Relaxed structures from a DFT study of Al(CH3)3 adsorbed on Rh(111) precovered with 2.5 Me-amd per nm²

They can include metastable forms and reference structures, such as a clean host or a free molecule. Learned potentials proposed many of the starting structures, and made any amorphous part.

A slab (AlC19H45N8Rh100), relaxed in rev-vdW-DF2 with the first 50 atoms held:
173
Lattice="13.4753 0 0 -6.7377 11.67 0 0 0 27.5" pbc="T T F"
Rh 0 1.556 6
Rh 2.695 1.556 6
Rh 5.39 1.556 6
Rh 8.085 1.556 6
Rh 10.78 1.556 6
Rh -1.347 3.89 6
Rh 1.348 3.89 6
Rh 4.043 3.89 6
Rh 6.738 3.89 6
Rh 9.433 3.89 6
Rh -2.695 6.224 6
Rh 0 6.224 6
Rh 2.695 6.224 6
Rh 5.39 6.224 6
Rh 8.085 6.224 6
Rh -4.043 8.558 6
Rh -1.347 8.558 6
Rh 1.348 8.558 6
Rh 4.043 8.558 6
Rh 6.738 8.558 6
Rh -5.39 10.892 6
Rh -2.695 10.892 6
Rh 0 10.892 6
Rh 2.695 10.892 6
Rh 5.39 10.892 6
Rh 1.348 0.778 8.2
Rh 4.043 0.778 8.2
Rh 6.738 0.778 8.2
Rh 9.433 0.778 8.2
Rh 12.128 0.778 8.2
Rh 0 3.112 8.2
Rh 2.695 3.112 8.2
Rh 5.39 3.112 8.2
Rh 8.085 3.112 8.2
Rh 10.78 3.112 8.2
Rh -1.347 5.446 8.2
Rh 1.348 5.446 8.2
Rh 4.043 5.446 8.2
Rh 6.738 5.446 8.2
Rh 9.433 5.446 8.2
Rh -2.695 7.78 8.2
Rh 0 7.78 8.2
Rh 2.695 7.78 8.2
Rh 5.39 7.78 8.2
Rh 8.085 7.78 8.2
Rh -4.043 10.114 8.2
Rh -1.347 10.114 8.2
Rh 1.348 10.114 8.2
Rh 4.043 10.114 8.2
Rh 6.738 10.114 8.2
Rh 0.005 0.009 10.338
Rh 8.094 0.008 10.346
Rh 4.043 2.343 10.337
Rh 6.741 2.333 10.349
Rh -2.688 4.667 10.335
Rh 9.417 7 10.348
Rh 10.775 0.001 10.405
Rh 1.342 2.345 10.374
Rh 9.45 2.346 10.398
Rh 12.118 2.325 10.372
Rh 0.015 4.658 10.369
Rh 2.699 4.673 10.38
Rh 5.398 4.68 10.423
Rh 8.078 4.664 10.365
Rh -1.341 7.017 10.361
Rh 1.368 7.006 10.352
Rh 4.05 6.984 10.425
Rh 6.752 6.988 10.425
Rh -2.702 9.333 10.371
Rh -0.013 9.331 10.368
Rh 2.71 9.349 10.365
Rh 5.397 9.311 10.373
Rh 8.073 9.325 10.364
Rh -4.034 11.66 10.368
Rh -1.352 11.652 10.384
Rh 0.004 1.55 12.514
Rh 2.691 1.557 12.498
Rh 5.363 1.552 12.484
Rh 8.093 1.571 12.482
Rh -1.339 3.898 12.502
Rh 4.035 3.874 12.518
Rh -2.668 6.244 12.459
Rh -0.024 6.242 12.488
Rh -4.057 8.546 12.49
Rh 1.334 8.547 12.477
Rh 4.024 8.581 12.518
Rh -5.397 10.9 12.499
Rh -0.005 10.92 12.535
Rh 5.437 10.878 12.511
Rh 6.706 3.829 12.607
Rh 1.344 3.902 12.648
Rh 9.447 3.923 12.562
Rh 2.653 6.226 12.639
Rh 8.087 6.162 12.611
Rh 6.744 8.557 12.635
Rh -2.708 10.891 12.64
Rh 5.387 6.247 12.693
Rh -1.368 8.573 12.655
Rh 2.608 10.874 12.721
Rh 10.789 1.607 12.753
N 8.778 5.05 14.437
H -3.092 6.422 14.501
H 0.323 10.911 14.463
C 1.461 11.017 14.522
Al 4.232 11.46 14.478
H 5.827 1.81 14.649
N 7.056 3.504 14.612
N 1.434 4.057 14.691
N 2.233 6.237 14.657
N 6.788 8.438 14.676
N -1.519 8.733 14.709
H -5.791 10.325 14.742
N -2.633 10.784 14.69
H 3.355 1.065 14.766
H 0.929 2.035 14.836
H 10.934 3.158 14.774
N 5.56 6.456 14.754
H -0.364 6.999 14.848
C 10.801 2.069 14.881
H 3.471 7.902 14.908
H 8.332 0.313 15.037
H 4.431 4.708 14.952
H 1.741 8.244 15.092
C 7.993 4.224 15.198
C 9.769 5.813 15.196
H 1.74 10.2 15.206
C 1.698 5.208 15.321
C 2.526 7.499 15.313
H 9.847 1.902 15.412
C 6.345 2.478 15.366
C 6.238 7.435 15.365
C 7.562 9.44 15.393
C -2.113 9.746 15.352
C 3.534 0.219 15.453
H 11.634 1.749 15.536
C 0.968 2.926 15.484
C -0.886 7.7 15.518
C 4.941 5.439 15.596
H -4.896 9.075 15.637
H 10.458 5.165 15.769
H -0.05 3.086 15.887
H 9.292 6.54 15.882
H -4.179 11.63 15.909
H 7.028 1.848 15.962
H 5.57 2.899 16.03
H -1.612 7.109 16.108
H 4.213 0.576 16.248
H 5.685 4.9 16.2
H -0.147 8.123 16.222
H 1.648 2.702 16.328
H 4.199 5.867 16.288
H 7.066 9.78 16.318
H 2.64 7.42 16.407
H 4.211 9.804 16.445
C 4.29 10.901 16.376
C 8.242 4.127 16.684
C 1.37 5.298 16.797
H 9.206 3.631 16.886
C 6.39 7.446 16.875
C -2.179 9.714 16.865
H 5.234 11.204 16.858
H 0.393 4.835 16.993
H 3.463 11.34 16.957
H 8.294 5.127 17.137
H 7.455 3.563 17.195
H 1.326 6.328 17.157
H 7.433 7.651 17.156
H -2.327 8.691 17.232
H 6.092 6.502 17.335
H 5.776 8.247 17.318
H -1.237 10.086 17.306
H -2.996 10.332 17.25
H 2.113 4.753 17.403

A slab (AlC19H45N8Rh100), relaxed in rev-vdW-DF2 with the first 50 atoms held:
173
Lattice="13.4753 0 0 -6.7377 11.67 0 0 0 27.5" pbc="T T F"
Rh 0 1.556 6
Rh 2.695 1.556 6
Rh 5.39 1.556 6
Rh 8.085 1.556 6
Rh 10.78 1.556 6
Rh -1.347 3.89 6
Rh 1.348 3.89 6
Rh 4.043 3.89 6
Rh 6.738 3.89 6
Rh 9.433 3.89 6
Rh -2.695 6.224 6
Rh 0 6.224 6
Rh 2.695 6.224 6
Rh 5.39 6.224 6
Rh 8.085 6.224 6
Rh -4.043 8.558 6
Rh -1.347 8.558 6
Rh 1.348 8.558 6
Rh 4.043 8.558 6
Rh 6.738 8.558 6
Rh -5.39 10.892 6
Rh -2.695 10.892 6
Rh 0 10.892 6
Rh 2.695 10.892 6
Rh 5.39 10.892 6
Rh 1.348 0.778 8.2
Rh 4.043 0.778 8.2
Rh 6.738 0.778 8.2
Rh 9.433 0.778 8.2
Rh 12.128 0.778 8.2
Rh 0 3.112 8.2
Rh 2.695 3.112 8.2
Rh 5.39 3.112 8.2
Rh 8.085 3.112 8.2
Rh 10.78 3.112 8.2
Rh -1.347 5.446 8.2
Rh 1.348 5.446 8.2
Rh 4.043 5.446 8.2
Rh 6.738 5.446 8.2
Rh 9.433 5.446 8.2
Rh -2.695 7.78 8.2
Rh 0 7.78 8.2
Rh 2.695 7.78 8.2
Rh 5.39 7.78 8.2
Rh 8.085 7.78 8.2
Rh -4.043 10.114 8.2
Rh -1.347 10.114 8.2
Rh 1.348 10.114 8.2
Rh 4.043 10.114 8.2
Rh 6.738 10.114 8.2
Rh 0.002 0.014 10.337
Rh 8.085 4.663 10.336
Rh 2.689 0.018 10.372
Rh 5.39 0.017 10.368
Rh 10.776 0.001 10.405
Rh 1.363 2.345 10.435
Rh 4.041 2.344 10.377
Rh 6.728 2.323 10.365
Rh 9.441 2.322 10.356
Rh 12.116 2.325 10.377
Rh -2.689 4.686 10.368
Rh 0.01 4.658 10.365
Rh 2.695 4.667 10.384
Rh 5.38 4.68 10.37
Rh -4.032 6.996 10.36
Rh -1.342 7 10.373
Rh 1.363 6.996 10.367
Rh 4.046 6.99 10.409
Rh 6.733 7.003 10.366
Rh -2.686 9.339 10.366
Rh -0.015 9.326 10.366
Rh 2.704 9.341 10.37
Rh 5.396 9.318 10.37
Rh 8.074 9.329 10.369
Rh 1.364 11.659 10.36
Rh -0.009 1.547 12.521
Rh 8.075 1.557 12.487
Rh -1.365 3.901 12.492
Rh 4.051 3.895 12.507
Rh 6.75 3.889 12.492
Rh 9.416 3.902 12.493
Rh -0.021 6.234 12.492
Rh 8.094 6.208 12.482
Rh -4.059 8.57 12.49
Rh 1.33 8.553 12.496
Rh 4.032 8.568 12.511
Rh -5.401 10.891 12.502
Rh -2.715 10.877 12.498
Rh -0.013 10.891 12.488
Rh 5.437 10.873 12.514
Rh 5.393 1.555 12.627
Rh 2.672 6.23 12.647
Rh 5.409 6.22 12.638
Rh 6.737 8.542 12.644
Rh -1.372 8.564 12.649
Rh 2.705 1.542 12.677
Rh 10.762 1.611 12.743
Rh 1.326 3.916 12.667
Rh -2.712 6.241 12.653
Rh 2.656 10.863 12.728
Al 4.281 11.574 14.516
N 2.999 1.345 14.713
N 5.318 1.578 14.675
H 7.403 1.587 14.696
H 9.689 2.948 14.678
N 1.093 4.332 14.679
N 2.458 6.221 14.696
N 5.712 6.22 14.667
N -2.771 6.494 14.697
N 6.818 8.268 14.681
N -1.564 8.493 14.692
H 1.462 9.775 14.693
C 10.339 2.071 14.834
H -0.285 2.766 14.78
H 4.56 4.475 14.807
H 9.187 5.062 14.79
H 3.63 7.952 14.781
H 7.537 10.211 14.847
H -0.834 10.447 14.766
C 2.231 10.551 14.832
H 0.976 0.858 14.878
C 4.17 1.475 15.347
C -0.043 3.688 15.327
H -0.936 4.343 15.295
C 1.651 5.367 15.323
C 6.407 7.165 15.311
C -2.178 7.502 15.346
H 1.75 11.4 15.338
C 6.568 1.6 15.42
H 11.208 2.393 15.424
C 5.298 5.035 15.405
C 2.991 7.35 15.449
H -4.792 8.982 15.423
C 7.609 9.26 15.396
C 1.841 1.026 15.536
H 9.713 1.42 15.48
C 9.881 5.575 15.477
C -1.133 9.65 15.467
H 2.946 10.082 15.531
H 6.154 4.362 15.59
H 2.186 8.001 15.826
H 6.695 2.512 16.032
H 10.476 4.798 15.992
H 2.001 0.107 16.129
H 6.677 0.72 16.08
H -0.265 9.432 16.118
H -1.951 10.055 16.092
H 1.582 1.842 16.232
H 9.269 6.103 16.227
H 3.617 7.034 16.303
H 0.148 3.412 16.379
H 4.823 5.277 16.374
H 7.249 9.446 16.421
C 4.985 11.325 16.354
H 12.68 0.179 16.502
H 5.155 10.256 16.561
C 1.31 5.566 16.787
C 6.706 6.974 16.785
C 4.173 1.495 16.861
H 0.25 5.849 16.893
C -2.214 7.534 16.861
H 6.9 5.918 17.011
H 11.011 0.034 17.107
H 7.58 7.551 17.101
H 3.365 2.135 17.24
H -3.085 8.104 17.229
H 4.003 0.485 17.272
H 5.118 1.867 17.266
H 1.915 6.345 17.256
H -2.278 6.524 17.281
H -1.316 8.015 17.265
H 1.455 4.636 17.354
H 5.851 7.294 17.404

A slab (AlC19H45N8Rh100), relaxed in rev-vdW-DF2 with the first 50 atoms held:
173
Lattice="13.4753 0 0 -6.7377 11.67 0 0 0 27.5" pbc="T T F"
Rh 0 1.556 6
Rh 2.695 1.556 6
Rh 5.39 1.556 6
Rh 8.085 1.556 6
Rh 10.78 1.556 6
Rh -1.347 3.89 6
Rh 1.348 3.89 6
Rh 4.043 3.89 6
Rh 6.738 3.89 6
Rh 9.433 3.89 6
Rh -2.695 6.224 6
Rh 0 6.224 6
Rh 2.695 6.224 6
Rh 5.39 6.224 6
Rh 8.085 6.224 6
Rh -4.043 8.558 6
Rh -1.347 8.558 6
Rh 1.348 8.558 6
Rh 4.043 8.558 6
Rh 6.738 8.558 6
Rh -5.39 10.892 6
Rh -2.695 10.892 6
Rh 0 10.892 6
Rh 2.695 10.892 6
Rh 5.39 10.892 6
Rh 1.348 0.778 8.2
Rh 4.043 0.778 8.2
Rh 6.738 0.778 8.2
Rh 9.433 0.778 8.2
Rh 12.128 0.778 8.2
Rh 0 3.112 8.2
Rh 2.695 3.112 8.2
Rh 5.39 3.112 8.2
Rh 8.085 3.112 8.2
Rh 10.78 3.112 8.2
Rh -1.347 5.446 8.2
Rh 1.348 5.446 8.2
Rh 4.043 5.446 8.2
Rh 6.738 5.446 8.2
Rh 9.433 5.446 8.2
Rh -2.695 7.78 8.2
Rh 0 7.78 8.2
Rh 2.695 7.78 8.2
Rh 5.39 7.78 8.2
Rh 8.085 7.78 8.2
Rh -4.043 10.114 8.2
Rh -1.347 10.114 8.2
Rh 1.348 10.114 8.2
Rh 4.043 10.114 8.2
Rh 6.738 10.114 8.2
Rh -1.348 6.997 10.338
Rh 8.085 9.333 10.337
Rh 2.697 -0.001 10.372
Rh 10.778 -0.001 10.374
Rh -1.351 2.344 10.363
Rh 1.361 2.329 10.363
Rh 4.034 2.331 10.358
Rh 6.737 2.34 10.369
Rh 9.439 2.333 10.354
Rh -0.012 4.669 10.365
Rh 2.696 4.691 10.37
Rh 5.409 4.657 10.356
Rh 8.104 4.65 10.428
Rh 10.779 4.657 10.403
Rh 1.345 7.005 10.376
Rh 4.039 7.006 10.367
Rh 6.75 6.991 10.36
Rh 9.403 6.977 10.38
Rh -2.701 9.343 10.364
Rh 0.004 9.332 10.356
Rh 2.67 9.345 10.415
Rh 5.378 9.347 10.375
Rh -1.364 11.655 10.388
Rh 1.356 11.663 10.377
Rh 6.727 11.668 10.372
Rh 0.01 1.547 12.495
Rh 8.074 1.538 12.491
Rh 10.796 1.55 12.486
Rh 5.4 1.555 12.505
Rh 1.363 3.905 12.485
Rh 4.046 3.899 12.482
Rh -0.014 6.211 12.511
Rh 5.385 6.243 12.482
Rh -2.692 6.285 12.517
Rh 4.058 8.549 12.511
Rh -4.052 8.552 12.496
Rh -1.366 8.564 12.489
Rh 6.739 8.564 12.495
Rh -5.401 10.882 12.495
Rh -0.014 10.89 12.511
Rh 2.707 1.574 12.628
Rh 6.717 3.887 12.646
Rh 2.713 6.236 12.643
Rh 1.321 8.53 12.637
Rh 5.396 10.884 12.64
Rh 9.441 3.83 12.714
Rh -1.278 3.864 12.724
Rh 8.059 6.226 12.69
Rh -2.721 10.909 12.685
Rh 2.708 10.889 12.665
Al -2.669 4.901 14.497
H 8.516 2.427 14.647
N 1.042 8.053 14.622
H -1.045 8.159 14.65
N 2.855 1.546 14.675
H -0.329 2.463 14.715
H 2.208 3.534 14.735
N 6.616 4.028 14.696
N 7.549 6.164 14.701
N 2.818 6.572 14.672
H 7.822 8.233 14.745
H -6.108 10.798 14.732
N 5.281 10.938 14.688
N -3.178 10.996 14.704
N 2.952 11.096 14.701
H 5.565 2.22 14.795
C 9.43 3.033 14.752
C -0.787 3.469 14.793
H 4.46 5.291 14.792
H -3.147 8.907 14.808
H 0.889 11.4 14.83
H 10.248 2.332 14.983
H -0.028 4.172 15.166
C 3.207 0.449 15.345
C 1.955 7.359 15.311
C -0.178 8.495 15.267
H -0.243 9.591 15.337
C 4.126 11.075 15.345
C 2.49 2.732 15.438
C 7.072 5.095 15.354
C 3.93 6.016 15.427
C 6.532 10.956 15.437
C 6.104 2.906 15.471
C 7.693 7.403 15.459
C -3.164 9.769 15.495
C 1.757 11.315 15.504
H -1.543 3.34 15.595
H 9.233 3.667 15.641
H 4.654 6.799 15.723
H -0.032 0.26 15.933
H 6.907 2.324 15.963
H 3.326 3.115 16.047
H 8.553 0.583 16.088
H 1.628 2.546 16.104
H 8.576 7.398 16.121
H 6.795 7.622 16.068
H -4.068 9.68 16.123
H -2.28 9.693 16.152
H 6.586 10.15 16.192
H 1.567 10.484 16.206
H 5.396 3.235 16.252
H 3.591 5.487 16.337
C -2.54 5.692 16.314
H -2.984 6.698 16.347
H -0.331 8.043 16.261
H -1.473 5.801 16.573
C 2.058 7.495 16.816
C 3.191 0.471 16.859
C 7.047 5.097 16.87
C 4.115 11.235 16.851
H 10.505 0.575 17.124
H 10.466 5.083 17.105
H 3.096 7.735 17.092
H 2.171 0.307 17.249
H 3.528 1.444 17.237
H 1.417 8.296 17.197
H 7.306 4.104 17.26
H 6.047 5.351 17.26
H 7.762 5.817 17.281
H 1.791 6.559 17.334
H 3.42 10.521 17.315
H 5.102 11.089 17.297
H -2.897 11.368 17.283

A slab (AlC19H45N8Rh100), relaxed in rev-vdW-DF2 with the first 50 atoms held:
173
Lattice="13.4753 0 0 -6.7377 11.67 0 0 0 27.5" pbc="T T F"
Rh 0 1.556 6
Rh 2.695 1.556 6
Rh 5.39 1.556 6
Rh 8.085 1.556 6
Rh 10.78 1.556 6
Rh -1.347 3.89 6
Rh 1.348 3.89 6
Rh 4.043 3.89 6
Rh 6.738 3.89 6
Rh 9.433 3.89 6
Rh -2.695 6.224 6
Rh 0 6.224 6
Rh 2.695 6.224 6
Rh 5.39 6.224 6
Rh 8.085 6.224 6
Rh -4.043 8.558 6
Rh -1.347 8.558 6
Rh 1.348 8.558 6
Rh 4.043 8.558 6
Rh 6.738 8.558 6
Rh -5.39 10.892 6
Rh -2.695 10.892 6
Rh 0 10.892 6
Rh 2.695 10.892 6
Rh 5.39 10.892 6
Rh 1.348 0.778 8.2
Rh 4.043 0.778 8.2
Rh 6.738 0.778 8.2
Rh 9.433 0.778 8.2
Rh 12.128 0.778 8.2
Rh 0 3.112 8.2
Rh 2.695 3.112 8.2
Rh 5.39 3.112 8.2
Rh 8.085 3.112 8.2
Rh 10.78 3.112 8.2
Rh -1.347 5.446 8.2
Rh 1.348 5.446 8.2
Rh 4.043 5.446 8.2
Rh 6.738 5.446 8.2
Rh 9.433 5.446 8.2
Rh -2.695 7.78 8.2
Rh 0 7.78 8.2
Rh 2.695 7.78 8.2
Rh 5.39 7.78 8.2
Rh 8.085 7.78 8.2
Rh -4.043 10.114 8.2
Rh -1.347 10.114 8.2
Rh 1.348 10.114 8.2
Rh 4.043 10.114 8.2
Rh 6.738 10.114 8.2
Rh 8.078 4.669 10.35
Rh 4.039 7.006 10.335
Rh -2.696 9.331 10.335
Rh 2.693 9.333 10.333
Rh 0.004 0.004 10.38
Rh 2.694 0.009 10.36
Rh 8.091 0.01 10.403
Rh 10.808 0.01 10.367
Rh -1.331 2.348 10.433
Rh 1.348 2.315 10.43
Rh 4.042 2.328 10.374
Rh 6.743 2.319 10.357
Rh 9.437 2.328 10.376
Rh -2.686 4.685 10.401
Rh 0.002 4.661 10.387
Rh 2.693 4.653 10.37
Rh 5.368 4.652 10.373
Rh -1.333 6.99 10.378
Rh 1.333 6.998 10.369
Rh 6.74 6.996 10.355
Rh 9.434 6.995 10.362
Rh -5.368 9.329 10.377
Rh 0.005 9.352 10.362
Rh 5.397 9.352 10.362
Rh -1.327 11.666 10.36
Rh 5.396 1.553 12.493
Rh 10.761 1.559 12.522
Rh 1.341 3.898 12.521
Rh 6.709 3.897 12.481
Rh 9.414 3.898 12.488
Rh 2.698 6.242 12.497
Rh 5.36 6.242 12.489
Rh -1.309 8.582 12.465
Rh 1.364 8.564 12.506
Rh 4.036 8.551 12.506
Rh 6.729 8.553 12.493
Rh -5.373 10.867 12.501
Rh -2.691 10.868 12.471
Rh 2.745 10.859 12.502
Rh 2.722 1.552 12.64
Rh 4.022 3.901 12.65
Rh 0 6.22 12.646
Rh 8.03 6.208 12.595
Rh -2.753 6.266 12.592
Rh -4.061 8.546 12.608
Rh 5.4 10.886 12.639
Rh -0.009 1.54 12.683
Rh -1.382 3.934 12.662
Rh -0.002 10.89 12.719
Rh 8.076 1.635 12.752
N -3.451 7.536 14.424
Al 1.644 11.599 14.515
N 3.322 1.48 14.631
N 8.073 6.312 14.632
H -1.509 8.343 14.551
H -3.793 11.093 14.639
N -0.087 1.307 14.735
N 3.818 3.751 14.691
N -1.601 4.348 14.681
N -0.011 6.046 14.697
H -1.433 10.679 14.679
N 5.613 10.891 14.674
C 7.723 2.249 14.798
H 10.533 2.751 14.798
H 8.028 3.306 14.776
H 6.449 5.03 14.831
H 1.661 7.294 14.825
H 4.445 9.159 14.829
H 0.796 3.197 14.892
H 3.943 5.832 14.871
C -0.373 10.842 14.902
H 6.647 2.203 15.034
C 8.983 7.077 15.19
C -2.409 8.221 15.187
C 3.651 2.583 15.317
C -0.887 5.267 15.339
H 6.142 8.942 15.318
C 3.117 0.238 15.368
C 12.944 0.205 15.354
C 10.867 3.596 15.42
C 6.977 5.787 15.429
C 5.286 9.647 15.356
C 3.819 4.952 15.52
C 0.838 6.946 15.47
H -2.723 9.222 15.52
H -0.011 9.974 15.475
H 6.373 0.069 15.554
C 0.479 2.374 15.55
H 8.283 1.836 15.663
H 9.98 4.217 15.652
H 6.247 6.577 15.68
H 0.293 7.845 15.819
H 2.221 0.279 16.013
H -2.755 11.631 15.991
H 1.36 2.043 16.116
H 2.861 5.059 16.06
H -2.094 7.637 16.066
H -0.253 2.768 16.272
H 4.631 4.955 16.267
C 2.403 11.286 16.32
H 10.089 0.166 16.434
H 11.254 3.176 16.367
H 7.333 5.308 16.36
H 1.284 6.453 16.351
H 4.982 9.792 16.404
H 2.615 10.215 16.468
C 8.875 7.497 16.637
H -4.352 8.563 16.74
C 3.841 2.547 16.819
C -1.07 5.404 16.839
C 13.112 0.041 16.854
H 7.863 7.345 17.023
H 4.84 2.93 17.083
H -2.131 5.323 17.109
H 6.927 10.784 17.076
H 1.719 11.609 17.122
H 3.742 1.541 17.234
H -0.692 6.359 17.215
H 0.177 0.874 17.309
H 3.107 3.195 17.322
H -3.903 6.939 17.282
H -0.539 4.6 17.378
H 5.396 11.632 17.351

A slab (AlC19H45N8Rh100), relaxed in rev-vdW-DF2 with the first 50 atoms held:
173
Lattice="13.4753 0 0 -6.7377 11.67 0 0 0 27.5" pbc="T T F"
Rh 0 1.556 6
Rh 2.695 1.556 6
Rh 5.39 1.556 6
Rh 8.085 1.556 6
Rh 10.78 1.556 6
Rh -1.347 3.89 6
Rh 1.348 3.89 6
Rh 4.043 3.89 6
Rh 6.738 3.89 6
Rh 9.433 3.89 6
Rh -2.695 6.224 6
Rh 0 6.224 6
Rh 2.695 6.224 6
Rh 5.39 6.224 6
Rh 8.085 6.224 6
Rh -4.043 8.558 6
Rh -1.347 8.558 6
Rh 1.348 8.558 6
Rh 4.043 8.558 6
Rh 6.738 8.558 6
Rh -5.39 10.892 6
Rh -2.695 10.892 6
Rh 0 10.892 6
Rh 2.695 10.892 6
Rh 5.39 10.892 6
Rh 1.348 0.778 8.2
Rh 4.043 0.778 8.2
Rh 6.738 0.778 8.2
Rh 9.433 0.778 8.2
Rh 12.128 0.778 8.2
Rh 0 3.112 8.2
Rh 2.695 3.112 8.2
Rh 5.39 3.112 8.2
Rh 8.085 3.112 8.2
Rh 10.78 3.112 8.2
Rh -1.347 5.446 8.2
Rh 1.348 5.446 8.2
Rh 4.043 5.446 8.2
Rh 6.738 5.446 8.2
Rh 9.433 5.446 8.2
Rh -2.695 7.78 8.2
Rh 0 7.78 8.2
Rh 2.695 7.78 8.2
Rh 5.39 7.78 8.2
Rh 8.085 7.78 8.2
Rh -4.043 10.114 8.2
Rh -1.347 10.114 8.2
Rh 1.348 10.114 8.2
Rh 4.043 10.114 8.2
Rh 6.738 10.114 8.2
Rh 10.785 0.003 10.345
Rh 2.693 4.669 10.345
Rh 8.086 4.668 10.342
Rh -2.693 9.338 10.346
Rh 2.699 0.001 10.374
Rh -1.344 2.348 10.381
Rh 1.364 2.326 10.374
Rh 4.038 2.323 10.377
Rh 6.747 2.327 10.371
Rh 9.421 2.327 10.374
Rh -0.014 4.659 10.376
Rh 5.387 4.679 10.372
Rh 10.779 4.664 10.37
Rh -4.032 6.995 10.373
Rh -1.362 6.995 10.381
Rh 1.34 7.001 10.352
Rh 4.044 7.002 10.379
Rh 6.727 6.999 10.376
Rh -5.393 9.348 10.38
Rh 2.707 9.329 10.374
Rh 5.379 9.329 10.372
Rh 0.005 9.352 10.38
Rh -6.721 11.662 10.373
Rh -1.334 11.661 10.373
Rh 1.351 11.667 10.376
Rh 10.78 1.543 12.513
Rh -0.023 1.56 12.506
Rh 5.376 1.568 12.506
Rh 1.355 3.902 12.51
Rh 4.031 3.897 12.507
Rh 6.732 3.894 12.505
Rh 9.41 3.882 12.5
Rh 0.025 6.241 12.523
Rh 2.67 6.211 12.521
Rh 8.084 6.218 12.504
Rh 1.35 8.546 12.511
Rh -4.029 8.558 12.509
Rh -1.343 8.556 12.519
Rh 6.764 8.566 12.506
Rh -2.68 10.877 12.506
Rh 2.717 10.887 12.502
Rh 5.387 10.902 12.512
Rh 2.69 1.556 12.643
Rh 8.077 1.552 12.641
Rh -1.345 3.894 12.639
Rh -2.69 6.21 12.647
Rh 5.391 6.234 12.644
Rh 4.056 8.552 12.641
Rh -5.384 10.9 12.653
Rh 0.005 10.899 12.652
N 2.666 1.382 14.681
N 7.978 1.437 14.681
N -1.42 4.036 14.68
N -2.718 5.968 14.678
N 5.3 6.389 14.683
N 4.165 8.427 14.682
N -5.293 11.065 14.691
N 0.073 11.09 14.702
H 0.087 2.591 14.804
H 3.431 3.322 14.829
H 8.849 3.338 14.773
H 6.039 4.437 14.815
H -1.121 9.373 14.809
H 6.801 9.504 14.826
H 2.84 10.039 14.804
H -3.493 7.894 14.902
C 2.156 0.331 15.331
C 7.433 0.415 15.346
C -2.177 4.928 15.324
C 4.816 7.455 15.331
C 3.372 2.407 15.443
C 8.642 2.486 15.445
C -0.699 3.024 15.445
H 8.858 6.611 15.393
C -3.55 6.913 15.407
C 3.587 9.532 15.44
C 5.903 5.317 15.466
C -0.541 10.03 15.48
C 7.513 10.035 15.479
H 4.411 2.105 15.682
H 0.17 6.394 15.687
H 4.344 10.292 15.72
H 12.119 2.189 15.759
H 1.87 6.859 15.822
H 9.613 2.145 15.852
H 6.902 5.591 15.859
H -5.257 9.282 15.878
H 0.234 9.374 15.951
H 8.018 2.864 16.276
H -0.201 3.453 16.333
H 5.261 5.012 16.313
H 3.069 9.185 16.349
H -1.223 10.405 16.263
H 6.941 10.467 16.321
H 2.845 2.671 16.377
C 0.987 6.553 16.411
H -3.228 7.049 16.451
C 2.395 0.194 16.821
C -2.448 4.758 16.806
H 1.233 5.564 16.845
C 5.036 7.551 16.825
C 7.536 0.41 16.857
H 9.972 4.965 17.028
H 3.378 0.596 17.095
H 11.246 3.738 17.137
H 6.047 7.209 17.083
H -4.376 10.814 17.133
H 8.567 0.629 17.172
H 4.923 8.576 17.19
H 6.892 1.191 17.296
H 0.509 11.123 17.297
H 1.636 0.742 17.406
H -1.839 5.451 17.409
H 4.323 6.914 17.374
H -2.013 8.335 17.568
Al 0.543 7.856 17.814
C -1.305 8.228 18.404
H 2.187 9.73 18.556
H 2.899 8.154 18.918
C 1.95 8.711 18.907
H -1.694 7.419 19.048
H -1.35 9.153 19.002
H 1.611 8.818 19.95
